DFT results

Crystal	Symmetry	Case	Theory	Result
monoclinic ordered Hf₀.₇₅Ti₀.₂₅Br₂.₅I₀.₅	Cm, no. 8	-	HSE12s	net magnetic moment μ 0.12 Bohr magnetons per atom
tetragonal Al₂BaTe₄	P4/nbm, no. 125	substitutional rubidium impurity at the barium site (Rb_Ba), 1 in every 4 substituted	HSE06 hybrid DFT	theoretical max. energy gap near E_F 2.329 eV; theoretical E_gap (HOMO-LUMO) 0.000 eV
monoclinic SeTe₅Ti₂W	Cm, no. 8	-	rVV10	D(E) averaged from about 0.4 eV below to about 0.4 eV above E_F 0.795 states/eV per atom
SrTiNiAs2	I-4m2	-	SevenNet-0 (machine-learned potential)	formation energy -0.86 eV/atom
monoclinic BrCl₃Ta	C2/m, no. 12	-	HSE06+D3	ρ 4.484 g/cm3; avg. NN distance r_NN 2.394 Å; a 12.53 Å; b 6.858 Å; cell angle beta (conventional cell) 130.6 deg; average nearest-neighbor distance around Ta (CN = 6) 2.458 Å
YSc2Pd4In	R-3m	(10-10) surface, 4.0 Å film	HSE06 hybrid DFT	D(E) averaged from about 0.2 eV below to about 0.2 eV above E_F 0.508 states/eV per atom
tetragonal C₅Hf₄Nb	I4/m, no. 87	-	r2SCAN meta-GGA	a 7.278 Å; cell length c 4.607 Å
trigonal CHf₆N	P312, no. 149	-	DFT (PBEsol)	D(E) averaged from about 0.4 eV below to about 0.4 eV above E_F 0.698 states/eV per atom; arithmetic mean of the Voigt and Reuss shear moduli 79.96 GPa; Hill-averaged Young's modulus 205.1 GPa; mixing energy relative to Hf₃N and Hf₃C in the P6322 structure -1.388 meV/atom; ν_VRH 0.282; longitudinal wave speed c_L in a polycrystal 4.476 km s⁻¹
hexagonal SSeTlY	P6₃mc, no. 186	-	SevenNet-0 (machine-learned potential)	softest optical mode frequency at q = 0 (negative if unstable) 25.00 cm-1
PdAg8	I4/mmm	(110) surface, 12.1 Å film	r2SCAN meta-GGA	avg. NN distance r_NN 2.839 Å; slab thickness d between the centres of the outermost atoms 10.08 Å; closest atom–atom distance 2.825 Å
rhombohedral Au₃Bi₂KRb₂	R-3m, no. 166	substitutional tin impurity at the bismuth site (Sn_Bi), 1 in every 8 substituted	r2SCAN meta-GGA	a 6.522 Å; cell length c 22.33 Å; mean distance between the dopant and its 3 nearest neighbours 2.650 Å; ΔV/V (per-atom volumes) 0.686 %
Pd₂SnY	-	thin (110)-oriented layer, around 7 Å in thickness	TASK	work function 3.11 eV